Crystal & System & Method & Remark & Smallest-magnitude principal value of the ²⁹Si hyperfine tensor [MHz] & ²⁹Si principal hyperfine coupling constant (intermediate in magnitude) [MHz] & Largest-magnitude principal value of the ²⁹Si hyperfine tensor [MHz] \\
\hline
diamond cubic Si & Zn-C pair ($\mathrm{Zn_{Si}}$–$\mathrm{C_{Si}}$), charge -1, spin 1/2, about Cs symmetry, nucleus: Si with 4 Si at 2.36 to 2.38 Å, 2.37 Å from the atom with the most spin, mean of 2 alike & HSE06 hybrid DFT & the isotropic part lacks core polarization & -13.5 & -14.9 & -32.1 \\